r2SCAN ΔSCF on r2SCAN+rVV10 geometries gives an O atom (in C4H13HfN2O; bonded to H and Hf; accepting an H bond from O) of the adsorbed product of the step O-Hf(NMe2)3* + H2O → O-Hf(NMe2)2(OH)* + HNMe2 (earlier: Hf(NMe2)4 binds at O-H and loses NMe2 as HNMe2) on hydroxylated (0001) surface of hexagonal La2O3 with 10.0 OH groups per nm² (coverage = 0.83/nm2) (remark: not checked against measurements; one of several forms of this termination; the surface is metastable, as it has a lower form; the product may have lower forms) an initial-state part of BE(O 1s) − BE(1s of O bonded to 2 H in H2O gas) of -2.58 eV.
r2SCAN ΔSCF on r2SCAN+rVV10 geometries predicts that an O atom (bonded to O, and to Ga of the surface) of intact adsorbed O2 on bare GaN(10-10) (coverage 1.01 per nm²) (remark: not checked against measurements) has an initial-state part of BE(O 1s) − BE(1s of O bonded to 2 H in H2O gas) of 0.24 eV.
PBEsol ΔSCF on HSE06 geometries gives an added O atom (bonded to 2 Si at 1.61 to 1.62 Å with an angle of 157°; 4.1 Å into the amorphous SiO2 from the interface) at interstitial O (charge -1; spin moment 1 μB; 4.1 Å into the amorphous SiO2 from the interface) in a stack of 1.5% biaxially compressed SiO2/Si(001) (remark: atoms' shifts narrowly missed their lab check; one small model of the interface; includes a wider rearrangement of the stack; atoms move off their sites; a lower structure may be missing; not converged with the cell's size) an O 1s initial-state shift with respect to the average binding energy in the interior of the amorphous SiO2 without the defect of -0.28 eV.
r2SCAN ΔSCF on r2SCAN+rVV10 geometries gives an O atom (bonded to Mo) of intact adsorbed MoO2Cl2 on bare wurtzite ZnO(10-10) (coverage 0.75 per nm²) (remark: its lab check passed, but had no case like this; partly dissociated, with a bond stretched by over 18%; at best metastable, as a reacted form is lower) an initial-state contribution to the substrate-referenced oxygen 1s binding-energy shift of 1.16 eV.